Simulation summary

## PtPdCo2 [C2/m]
LDA results
net magnetic moment: 1.1 μB per atom

## cubic PrN [Fm-3m], +1% biaxial strain in the (001) plane, other dimensions held
LDA results
net magnetic moment: 0.9 μB per atom

## rhombohedral AsFeO3 [R3m]
PBE results
net magnetic moment: 0.0 μB per atom

## tetragonal PbV2F8 [I4/mmm]
r2SCAN results
net magnetic moment: 0.4 μB per atom

## hexagonal CoAl [P6_3/mmc], spins alternating (11-20) planes
PBEsol results
net magnetic moment: 0.0 μB per atom

## L21 FeCo2In, +1% uniaxial strain along [111]
PBEsol results
net magnetic moment: 1.3 μB per atom

## monoclinic Bi2FeAlO6 [C2/m]
WC results
remark: doubtful
net magnetic moment: 0.2 μB per atom

## tetragonal Sr3ZrOsO7 [I4mm]
HSE06 results
net magnetic moment: 0.1 μB per atom

## orthorhombic TiMnGa2 [Cmmm]
r2SCAN results
net magnetic moment: 0.7 μB per atom

## orthorhombic Nb3VO8 [Cmmm], +1.2% uniaxial strain along [001]
PBEsol results
net magnetic moment: 0.3 μB per atom

## tetragonal Ag2MnSnS4 [I-42m]
revTPSS results
net magnetic moment: 0.6 μB per atom

## GdNiAl3 [I4mm]
PBEsol results
net magnetic moment: 1.4 μB per atom

## tetragonal GdFe4Al8 [I4/mmm]
PBEsol results
net magnetic moment: 0.9 μB per atom

## Na3V4Au [Pmmn]
PBE results
net magnetic moment: 0.0 μB per atom

## rhombohedral FePdNi2 [R3m], -2% uniaxial strain along [0001]
r2SCAN results
net magnetic moment: 1.2 μB per atom

## CrTaN2 [Cm]
r2SCAN results
remark: not the ground state
net magnetic moment: 0.7 μB per atom

## orthorhombic KCoO2 [Cmme], -2% biaxial strain in the (110) plane
PBEsol results
net magnetic moment: 0.0 μB per atom

## CdCl2-type NiCl2, +2% biaxial strain in the (0001) plane
LDA results
net magnetic moment: 0.7 μB per atom

## rhombohedral BaNiSe2 [R-3m], +1% biaxial strain in the (0001) plane
optB88-vdW results
net magnetic moment: 0.0 μB per atom

## Cr2Cu2C [P4/mmm]
LDA results
remark: not the ground state; doubtful
net magnetic moment: 0.4 μB per atom

## trigonal Co2NiPt3 [P-3m1]
PBE results
net magnetic moment: 0.9 μB per atom

## trigonal CoNiCu [P3m1]
r2SCAN results
net magnetic moment: 0.8 μB per atom

## Ag3CdNiSe4 [P-43m], spins ferromagnetic
LAK results
net magnetic moment: 0.2 μB per atom

## BaMn2Sb2 [I4/mmm], +2.4% uniaxial strain along [110]
PBE results
remark: not the ground state
net magnetic moment: 1.4 μB per atom